formula	space group	case	theory	remark	result
IrCu$_{5}$Al$_{6}$	No. 47	neutral vacant Cu site (next to 8 Al), periodic cell with 24 atoms	r²SCAN	-	N(E) within ~0.4 eV of E$_{F}$ 0.221 states/eV per atom
Nb$_{4}$C$_{2}$PS	No. 187	neutral vacant S site, 32-atom supercell at +2.4% (0001) epitaxial strain	LDA	-	N(E) within ~0.4 eV of E$_{F}$ 0.405 states/eV per atom
TiTaAl$_{6}$	No. 123	substitutional Si impurity at the Al site (next to 8 Al, 2 Ta and 2 Ti), 1 in every 24 substituted	r²SCAN	-	N(E) within ~0.4 eV of E$_{F}$ 0.261 states/eV per atom
TiPO4	Cmcm	Ge substituting for P, 16.7% Ge	GGA-PBEsol	-	N(E) within ~0.4 eV of E$_{F}$ 0.224 states/eV per atom
Hf$_{5}$TiN$_{6}$	No. 164	-	GGA-PBE	-	N(E) within ~0.4 eV of E$_{F}$ 0.326 states/eV per atom
TaP	No. 187	substitutional Te impurity at the P site, doped with 12.5% tellurium and biaxially strained by -1.2% in the (0001) plane	PW91	-	N(E) within ~0.4 eV of E$_{F}$ 0.225 states/eV per atom
ordered Ba$_{0.5}$Sr$_{0.5}$Bi$_{3}$	No. 123	-	LDA (VWN)	-	N(E) within ~0.4 eV of E$_{F}$ 0.566 states/eV per atom
fluorite-type NiSi$_{2}$	-	-	GGA-PBEsol	doubtful	N(E) within ~0.4 eV of E$_{F}$ 0.325 states/eV per atom
TiCoSi	No. 189	substitutional Ge impurity at the Si site (next to 3 Co and 6 Ti), 11.1% Ge-doped	MS2	-	N(E) within ~0.4 eV of E$_{F}$ 0.615 states/eV per atom; DOS spin polarization near E$_{F}$ 12.52 %; net μ$_{spin}$ per cell 2.911 Bohr magnetons; largest on-site spin moment 0.348 Bohr magnetons
VPd3Ni2Si2Ge	Pm	-	GGA-PBEsol	-	N(E) within ~0.4 eV of E$_{F}$ 0.671 states/eV per atom; DOS spin polarization near E$_{F}$ -1.48 %; largest on-site spin moment 0.997 Bohr magnetons
RuCoNiGe$_{6}$	No. 156	substitutional In impurity at the Ge site (next to 1 Co, 6 Ge and 3 Ru), 1 in every 24 substituted	optB88-vdW	-	N(E) within ~0.4 eV of E$_{F}$ 0.430 states/eV per atom
TiAlSi	No. 43	-	SCAN	-	N(E) within ~0.4 eV of E$_{F}$ 0.716 states/eV per atom
Ag$_{2}$FeNi$_{3}$O$_{8}$	No. 166	-	GGA-PBE	doubtful	N(E) within ~0.4 eV of E$_{F}$ 0.522 states/eV per atom; largest on-site spin moment 1.703 Bohr magnetons
SiAl2	I4/mmm	-	LDA	-	N(E) within ~0.4 eV of E$_{F}$ 0.390 states/eV per atom
Ga4N3P	P3m1	Sn substituting for P, 1 in 4	GGA-PBE	-	N(E) within ~0.4 eV of E$_{F}$ 0.128 states/eV per atom
L12 PdPt$_{3}$	-	-	AM05	doubtful	N(E) within ~0.4 eV of E$_{F}$ 1.551 states/eV per atom
Ti$_{2}$CN	No. 123	neutral vacant Ti site (next to 4 C and 2 N), 32-atom supercell at +1% (001) epitaxial strain	LDA	-	N(E) within ~0.4 eV of E$_{F}$ 0.283 states/eV per atom
orthorhombic OsB$_{2}$	-	neutral vacant Os site, periodic cell with 24 atoms	revPBE	-	N(E) within ~0.4 eV of E$_{F}$ 0.241 states/eV per atom
ordered CoAgSi$_{1.5}$Ge$_{0.5}$	No. 6	-	r²SCAN+rVV10	-	N(E) within ~0.4 eV of E$_{F}$ 0.376 states/eV per atom
MgAl$_{2}$	No. 65	neutral vacant Al site (site 2 of 3), periodic cell with 36 atoms	GGA-PBE	-	N(E) within ~0.4 eV of E$_{F}$ 0.422 states/eV per atom
Zr4H7O	P-43m	-	LDA	doubtful	N(E) within ~0.4 eV of E$_{F}$ 0.294 states/eV per atom
KRbWCl$_{6}$	No. 216	-	r²SCAN	-	N(E) within ~0.4 eV of E$_{F}$ 0.820 states/eV per atom; maximum zone-centre vibrational frequency of the computational cell 354.5 cm-1
Zr2AlN	P63/mmc	Ge substituting for Al, 12.5% Ge	AM05	-	N(E) within ~0.4 eV of E$_{F}$ 0.373 states/eV per atom
CaLaCu$_{4}$Ge$_{4}$	No. 12	-	PBE+D3(BJ)	-	N(E) within ~0.4 eV of E$_{F}$ 0.322 states/eV per atom